DFT results

Within HSE06, Cd3MgSe2Te2 in P3m1 is found to have a computed smallest valence-to-conduction band gap at the same k-point of 1.361 eV.
Within PBE0@PBE, trigonal AsGa3P2 in #156 ((0001) biaxial strain, ε = -1.5%) is found to have a computed smallest valence-to-conduction band gap at the same k-point of 2.936 eV.